Calculated properties

| Formula | Symmetry | Case | Theory | Remark | Result |
|---|---|---|---|---|---|
| chalcopyrite CdSnAs2 | I-42d | Ag substituting for Cd, 1 in 8 | DFT-LDA | doubtful | total spin magnetic moment of the cell 0.027 μ_B; highest spin moment of any atom 0.003 μ_B |
| ferroelectric LiNbO3 | R3c | Re substituting for Nb, 1 in 8 | GGA-PBEsol | - | total spin magnetic moment of the cell 2 μ_B; highest spin moment of any atom 0.836 μ_B |
| AgCsTeS3 | P21/c, monoclinic | cadmium atom occupying a silver lattice site (Cd_Ag), 1 out of 4 | TASK | doubtful | total spin magnetic moment of the cell 1.016 μ_B |
| CdI2-type silicon(IV) sulfide | - | niobium atom occupying a silicon lattice site (Nb_Si), 1 out of 9 | PBEsol+SOC | doubtful: the moment doesn't fit the electron count, so bands are partly filled on this k-mesh | total spin magnetic moment of the cell 0.772 μ_B; highest spin moment of any atom 0.358 μ_B; magnitude of the largest atomic orbital magnetic moment 0.019 μ_B |
| BaSi2TeO8 | C2/m, monoclinic | aluminum atom occupying a silicon lattice site (Al_Si), 1 out of 6 | r2SCAN+D3(BJ) | - | total spin magnetic moment of the cell 1 μ_B; highest spin moment of any atom 0.749 μ_B |
| tellurium(VI) oxide | R-3c, rhombohedral | beryllium atom occupying a tellurium lattice site (Be_Te), 1 out of 8 | r²SCAN | - | total spin magnetic moment of the cell 4 μ_B; highest spin moment of any atom 0.579 μ_B |
| tungsten titanium oxide WTi3O8 | Pmm2, orthorhombic | neutral vacancy on the oxygen sublattice (V_O) (site 4 of 6), 24 atoms/cell | HISS | - | total spin magnetic moment of the cell 0.000 μ_B; highest spin moment of any atom 0.405 μ_B |
| SnS2 | R-3m | Ca substituting for Sn (site 2 of 2), 1 in 12 | MS0 | - | total spin magnetic moment of the cell 2.001 μ_B |